Crystal	Symmetry	System	Method	Remark	Formation enthalpy [eV]
WGeSi	I4mm	neutral Si vacancy, 27-atom cell, from the pure elements	DFT (PBEsol)	-	2.06
Hf2Ge	I4/mcm, tetragonal	neutral hafnium-on-germanium antisite defect, in-plane strain: -2% biaxial, plane: (001), cell size: 24 atoms, μ_Ge at the Ge-rich limit	DFT-LDA	doubtful: it includes the strain energy of another functional's geometry	4.48
SiGe5N8	Pm	neutral H interstitial, 28-atom cell, from the pure elements	DFT-LDA	doubtful: the cell, or its vacuum, may be too small for this result	2.01
TiCu6Al	Pmm2, orthorhombic	neutral copper-on-aluminum antisite defect, 32-atom simulation cell, with respect to the elemental phases	MACE-MPA-0 (machine-learned potential)	-	0.92